Calculated properties

Cs3RbMg4P4 in I4mm, No. 107; hybrid DFT (HSE06); mixing enthalpy with respect to P4/nmm CsMgP and P4/nmm RbMgP: 2.601 meV atom⁻¹